Computed values

With r²SCAN, we obtain for rhombohedral MgScAlO₄ in R3m, No. 160 a self-trapped hole level depth of 2.18 eV and an energy gain upon hole self-trapping of 0.914 eV.
Calculations on calcium ferrite-type CaAl₂O₄ with r²SCAN yield a self-trapped hole level depth of 2.08 eV and an energy gain upon hole self-trapping of 0.732 eV.
Calculations on rock-salt KF with r2SCAN+rVV10 yield a self-trapped hole level depth of 4.23 eV and an energy gain upon hole self-trapping of 1.147 eV.
Calculations on orthorhombic Ga₂GeO₅ in Cmcm, No. 63 with r²SCAN yield a self-trapped hole level depth of 2.15 eV and an energy gain upon hole self-trapping of 0.741 eV.
With r²SCAN, we obtain for orthorhombic Mg₂GaSbN₄ in Pmn2₁, No. 31 a self-trapped hole level depth of 0.53 eV and an energy gain upon hole self-trapping of 0.153 eV.
With r²SCAN, we obtain for Mg2SnGeN4 in Pmn21 a self-trapped hole level depth of 0.63 eV and an energy gain upon hole self-trapping of 0.19 eV.
With r²SCAN, we obtain for Mg4ZnO5 in C2/m a self-trapped hole level depth of 1.63 eV and an energy gain upon hole self-trapping of 0.565 eV.
With r²SCAN, we obtain for MgAl2GeN4 in I-42m a self-trapped hole level depth of 0.94 eV and an energy gain upon hole self-trapping of 0.30 eV.